Computed values

compound	space group	case	theory	remark	result
TbScGe(001) surface	I4/mmm	7.7 Å thin film	GGA-PBEsol	-	⟨d_NN⟩ 2.936 Å; film thickness (nucleus to nucleus) 5.306 Å; minimum nearest-neighbour distance 2.887 Å
body-centered tetragonal gallium(110) surface	-	9.9 Å thin film	LDA	-	electronic density of states near the Fermi level (within about 0.2 eV) 0.435 states/eV per atom
Nb2Mo2S7Se	Pm	-	rVV10	-	electronic density of states near the Fermi level (within about 0.4 eV) 0.558 states/eV per atom
CaNi3Si2	P6/mmm	-	HISS	-	electronic density of states near the Fermi level (within about 0.4 eV) 0.406 states/eV per atom
Pd2Cu2InSn	I4mm	-	SevenNet-0 (machine-learned potential)	-	lowest zone-centre optic mode frequency (negative when imaginary) 55.70 cm^-1
Cd4S3Se(010) surface	C2/m	9.6 Å thin film	r²SCAN	-	electronic density of states near the Fermi level (within about 0.2 eV) 0.091 states/eV per atom
Rh2AgSi	P4/mmm	-	GGA-PBEsol	-	ΔE_f -0.49 eV atom⁻¹
Ni5As2	C2/c	V_Ni^0 (13-fold site), cell size N_atoms = 28	r²SCAN	-	average outward breathing displacement of the defect's nearest neighbours -0.031 Å; largest displacement magnitude among host-lattice atoms 0.170 Å
Hf4C3N	P4/mmm	(110) surface, 6.9 Å film	rev-vdW-DF2	doubtful: it includes the strain energy of another functional's geometry	E_surf 2.19 J/m2
PdBr3	C2/m	nanosheet, 2L	r2SCAN+D3(BJ)	-	⟨d_NN⟩ 2.513 Å; distance between the outermost atomic planes 8.612 Å; mean spacing of neighbouring layers 5.709 Å
Co3Pt2Ni4(100) surface	C2/m	11.4 Å thin film	HSE	doubtful: the cells may be in different spin or electronic states, so their differences needn't come from the stated change	electronic density of states near the Fermi level (within about 0.2 eV) 0.229 states/eV per atom; spin polarization around the Fermi energy -10.46 %; max. atomic spin moment m_s 2.348 μB
GaAlSeS	P-3m1	nanosheet, 1-layer slab	r2SCAN+D3(BJ)	doubtful	ionization energy 5.81 eV
SnGe5	P1	Sb_Sn (site 2 of 2), 1/6 substitution	HSE	-	ΔE_sub 0.67 eV
Nb4AlB(101) surface	P4/mcc	7.7 Å thin film	vdW-DF2	doubtful: it includes the strain energy of another functional's geometry	E_surf 2.14 J/m2
Y3Ag3Si2Ge(10-10) surface	P-62m	6.0 Å thin film	HSE	-	computed band-gap energy 0.00 eV
Ag2CdGeS4	Pmn21	Mo_Ag, 1/8 substitution	GGA-PBEsol	-	total spin moment m_s of the cell 0.994 μB; max. atomic spin moment m_s 0.398 μB